First-principles data

| Crystal | Space group | Case | Theory | Result |
|---|---|---|---|---|
| Ca3VN3 | Cmcm | C on N's site, site 8g at 0.19 0.62 0.25, in the growth that favours it most | r2SCAN with HSE06 band edges | charge-state 0 formation energy (EF at the VB maximum) 1.34 eV; charge-state -1 formation energy (EF at the VB maximum) 2.14 eV |
| C₁₄H₁₄Cl₂N₄Zn(101̄) | P2₁, No. 4 | H termination above H, from the bulk band edges | hybrid DFT (HSE06) | electron affinity 1.47 eV |
| NiTmB₄(100) | Pbam, No. 55 | B termination above TmNiB₂, B, B and TmNiB | DFT (r2SCAN) | B surface-atom displacement along the outward normal, referenced to the slab center -0.28 Å |
| Sr(NO₃)₂ (strontium dinitrate) | Pa3̄, No. 205 | H interstitial defect | hybrid DFT (HSE06) | (−/+) thermodynamic transition level above the valence band edge 3.42 eV; (−/+) thermodynamic transition level below the conduction band edge 2.46 eV |